Calculated properties

gas-phase dissociation BCl2(NEtMe)⁻ → BCl(NEtMe)⁻ + Cl by ωB97M-V//ωB97X-D3(BJ) (remark: not checked against measurements; the ion is at best metastable; a dipole-bound anion wouldn't show in this basis) → dissociation energy at 0 K 3.85 eV
Si-terminated CoSi₂(111) with an adlayer of OH, slab area 1.12 × 10⁻¹⁴ cm² per cell by optB88-vdW//rev-vdW-DF2 (remark: not checked against measurements; the surface itself rearranges) → mean formation energy per adsorbate (13.5 per nm², against H2O(g) and H2(g)) -1.16 eV